DFT results

Zr substituting for one Al atom at a depth of 2.1 Å in Al/Ni-terminated NiAl(110)
functional: RPBE on rescaled rev-vdW-DF2 geometries
remark: the same calculation in rev-vdW-DF2 missed its lab check on pure metals
substitution energy (Zr taken from solid Zr, Al returned to solid Al): 0.72 eV
segregation energy (from the like site 4.2 Å deep, negative if this site is favored): -0.27 eV

monoclinic HfO2 [P21/c], C on O's site next to Y on Hf's site, charge 0, spin 1/2, on the O site with 3 Hf at a mean 2.08 Å, about C1 symmetry, nucleus: Hf with 7 O at 2.04 to 2.24 Å, 3.15 Å from the atom with the most spin
functional: HSE06
remark: the isotropic part lacks core polarization
principal ¹⁷⁷Hf hyperfine value (smallest in size): 21.9 MHz
principal ¹⁷⁷Hf hyperfine value (middle in size): 22.4 MHz
principal ¹⁷⁷Hf hyperfine value (largest in size): 27.1 MHz

the intermediate in the aqueous cleavage of the Si-O bond of Si(OSiH3)3-OSiH3 (a cluster model of SiO2) by H3PO4 with H3O⁺, 3 further explicit waters, etchant at 1 mol/L, its parts already together, associative path; at this point: adduct
functional: ωB97M-V/SMD//B3LYP-D4
Si-O Wiberg bond order (bond to the leaving group): 0.39
intrinsic atomic orbital charge on the central Si: 1.87 e
intrinsic atomic orbital charge on the leaving O: -0.84 e

N penetration into Ru(10-10), most weakly bound atom of a 10.1 atoms/nm² N adlayer (7 per cell), the rest remaining adsorbed, from its most stable subsurface site within 2.15 Å of the surface to its most stable site at a depth of 2.15–4.3 Å
functional: rev-vdW-DF2
remark: not checked against measurements; metastable, as a structure with another adatom moved lies lower; the saddle leads to a state with another adatom moved; not the effective barrier, as the route passes a lower minimum that would trap the atom
energy of the saddle point relative to the starting site (without zero-point energy): 2.13 eV

reaction of Ga(C2H5)(NH2)2 with NH3 to form Ga(NH2)3 and C2H6 in the gas phase
functional: PW6B95-D3(BJ)//ωB97X-D3(BJ)
remark: the same calculation in ωB97M-V missed its lab check on activation energies
activation enthalpy at 298 K (from separated reactants, singlet path): 107.4 kJ/mol

(0001) surface of β-Si3N4 covered with NH2 (6.0 nm⁻²) and NH (6.0 nm⁻²), reaction N-Ti(NH2)2(NMe2)* + NH3 → N-Ti(NH2)3* + HNMe2 (co-reactant's ligand exchange; following N-H* + Ti(NMe2)4 → N-Ti(NMe2)3* + HNMe2 and then N-Ti(NMe2)3* + NH3 → N-Ti(NH2)(NMe2)2* + HNMe2 and then N-Ti(NH2)(NMe2)2* + NH3 → N-Ti(NH2)2(NMe2)* + HNMe2; the grafted Ti is bonded to one NH of the surface), simulation cell of area 1.50 nm²
functional: transition-state theory on HSE06-D3(BJ)//r2SCAN+rVV10
remark: r2SCAN+rVV10 missed its lab check on barriers
log10 of the rate constant of crossing the barrier in s⁻¹ (from the adsorbed state, 300 °C): 5.5
log10 of the rate constant of crossing the barrier in s⁻¹ (from the adsorbed state, 400 °C): 6.6

amorphous phase of In-Ga-Zn-O with 2:1:3 cation stoichiometry, Zn atom (bonded to 4 O; 3.72 Å from the defect) at an O vacancy holding two H (charge +2; as one H on metal and a hydroxyl; the missing O was bonded to 3 In and 1 Zn; nearest metals In at 2.0 Å, Zn at 2.3 Å, In at 2.4 Å, In at 2.8 Å and Zn at 2.8 Å)
functional: LAK on r2SCAN geometries
remark: such values missed their lab check; a learned potential made the glass
quadrupole coupling C_Q of ⁶⁷Zn: 44.1 MHz

a single O adatom on Ag(110)
functional: transition-state theory on RPBE with r2SCAN+rVV10's prefactor
remark: the same calculation in r2SCAN+rVV10 missed its lab check on barriers; only a scale, as the barrier is under 3 kT
rate per path of hopping in the easiest direction (25 °C): 1.1e+11 s⁻¹
rate per path of hopping in the easiest direction (100 °C): 2e+11 s⁻¹
rate per path of hopping in the easiest direction (250 °C): 3.9e+11 s⁻¹
rate per path of hopping in the easiest direction (400 °C): 5.8e+11 s⁻¹

Cu(P(CH3)3)Cp adsorbed on Al-terminated θ-CuAl2(001) precovered with 15.9 Al per nm², 1.83 nm² cell
functional: rev-vdW-DF2
remark: this method missed its lab check on clean surfaces
formation energy (against Cu(P(CH3)3)Cp(g)): -1.96 eV
change in adsorption energy from the clean surface (positive if weaker): -0.20 eV

α-cristobalite SiO2(101) with 4.9 single silanols per nm², C atom (in C6H20HfN3O3Sn; bonded to 3 H and N; C-N 1.47 Å; one of 2 alike) of the adsorbed product of the step Sn-O-H* + Hf(NMe2)4 → Sn-O-Hf(NMe2)3* + HNMe2 (earlier: SnCl4 binds at O-H and loses Cl as HCl, then H2O replaces the grafted group's Cl with OH, releasing HCl (three times)), coverage 0.61 per nm²
functional: PBEsol ΔSCF on r2SCAN+rVV10 geometries
remark: not checked against measurements; the product may have lower forms
core-level C 1s binding-energy shift (relative to C bonded to 3 H and N in gaseous Hf(NMe2)4, a mean over 8 such atoms): 0.66 eV

reactant complex (RC) for the ligand-exchange reaction Si(CH3)2(OCH3)2 + Al(CH3)3 → Si(CH3)3(OCH3) + Al(CH3O)(CH3)2 in the gas phase, singlet spin state
functional: ωB97X-D3(BJ)
entropy at 298 K and 1 bar relative to the separated reactants: -194.6 J/(mol K)
total Hirshfeld charge on the first reactant's atoms: 0.30 e

clean Pt(111), reaction AlMe2* → AlMe* + Me* (further dissociation; following AlMe3 → AlMe2* + Me*; the grafted Al is bonded to three Pt of the surface), surface supercell of 1.07 nm²
functional: RPBE//r2SCAN+rVV10
remark: not checked against measurements; a ligand had already left the adsorbed group, unlike in the equation; its electronic state is in doubt; the starting fragment isn't quite the equation's; the starting surface has a lower form
activation barrier (from the start of the path): 1.87 eV
reverse barrier: 0.54 eV

HfZrO4 [Pc], Ga on Hf's site next to N on O's site, polar orthorhombic phase, Hf and Zr in alternate (001) planes, charge +1, spin 1/2, on the O site with 2 Hf and 1 Zr at a mean 2.11 Å, about C1 symmetry, nucleus: Ga with 4 O at 1.86 to 2.15 Å and 1 N at 1.92 Å, part of the defect, 1.92 Å from the atom with the most spin
functional: DD-PBE0 on HSE06 geometries
remark: the isotropic part lacks core polarization
isotropic ⁶⁹Ga hyperfine coupling a: -156 MHz
axial ⁶⁹Ga hyperfine coupling b (A∥ = a + 2b): 3.06 MHz

B1 magnesia, point defect Mn_Mg, charge +2, spin 3/2, about Oh symmetry, nucleus: Mg with 6 O at 2.06 to 2.13 Å, 3.0 Å from the atom with the most spin, mean of 12 alike
functional: HSE06
remark: the isotropic part lacks core polarization
principal ²⁵Mg hyperfine value (smallest in size): -0.33 MHz
principal ²⁵Mg hyperfine value (middle in size): -0.34 MHz
principal ²⁵Mg hyperfine value (largest in size): -0.94 MHz

N substituting for O near the a-Al2O3/a-In3GaZn2O8 interface, 0.2 Å into the amorphous Al2O3 from interface 1, at a site bonded to 3 Al, Fermi level at the VBM of amorphous In3GaZn2O8, against N2 molecules and O2 molecules
functional: HISS
remark: one site in one model; not converged with the cell's size; not checked against measurements
formation energy (charge +2): 1.55 eV

disilicon dinitride oxide [Cmc2_1, no. 36], point defect Ge_Si, total magnetic moment 0 μB for q = 0 and 1 μB for q = -1
functional: HSE06
remark: one charge is never the lowest (negative U); from an extrapolated curve; such barriers missed their lab check, and real ones can be far lower
classical capture barrier from the configuration-coordinate curves (electron capture at charge 0): 0.29 eV
Marcus capture barrier (electron capture at charge 0): 0.28 eV
Marcus capture barrier (hole capture at charge -1): 1.76 eV